DFT results

1. ZrTiTe (#62): vdW-DF-cx ΔHf -0.7 eV/atom
2. TiPdPb (#120): r²SCAN ΔHf -0.3 eV/atom
3. ZrNb2WO4(AsO4)4 (#75): r²SCAN volume 13 Å^3/atom
4. Ni3SiO6 (#146), double counting: following, bands: r2scan, kelvin: 600, wavelength: 633: r²SCAN+DMFT at 600 K with no U on the anions theoretical paramagnetic bandgap Eg in the dynamical mean-field theory optics calculation 1.2 eV, reflectivity at 633 nm (DMFT) 17 %, optical absorption coefficient α at λ = 633 nm (DMFT) 13.3 per μm, optical absorption edge of the insulator at α = 5 μm⁻¹ from dynamical mean-field theory 1.2 eV, share of incident solar energy absorbed by a 200 nm thin film in DMFT 77 %
5. NiPtO3 (R3c): r²SCAN density ρ 9.67 g/cm3, energy relative to competing phases 31 meV/atom, cohesive energy 4.60 eV/atom
6. Pt3Hf4SnS16 (#166): MPB, on r²SCAN+rVV10 with the gap of HSE06 min. pitch of two adjacent waveguides operating at 1310 nm 959 nm
7. KNbB2O6(0 1 0) surface (#31): r²SCAN valence band maximum below the vacuum level 6.8 eV
8. MgTiVO4 (P4122): r²SCAN+U highest magnetic moment on any atom 2.04 μ_B, μ0M 0.00 T, energy of the lowest non-ferromagnetic order relative to the ferromagnetic state -101 meV per magnetic atom
9. ScZrVB6 (#187): r²SCAN highest magnetic moment on any atom 0.63 μ_B, μ0M 0.00 T, absolute spin polarisation at the Fermi level 0.00 %, energy of the lowest non-ferromagnetic order relative to the ferromagnetic state -8 meV per magnetic atom
10. Na2Cu4TiWTe8 (#119): r²SCAN ΔHf -0.4 eV/atom
11. AgRh2Ir3Sb4Te2Se6 (P-3): r²SCAN+rVV10 density ρ 9.34 g/cm3, energy relative to competing phases 43 meV/atom, cohesive energy 4.34 eV/atom, electronic density of states at the Fermi level N(EF) 0.03 per eV per atom
12. W6Mo(21-37) surface (#166): r²SCAN+D4 specific surface energy 3.9 J m⁻²